Simulation summary

Ti-substituted GaN (P63mc, Ga-site dopant fraction 2.78%, dopant concentration 1.2×10²¹ cm⁻³), neutral dopants repeated periodically, r2SCAN lattice constants of the undoped host, site symmetry m (Cs), SOC neglected by TASK on r2SCAN geometries (remark: not checked against measurements) -> calculated intrinsic band gap of the host material 2.987 eV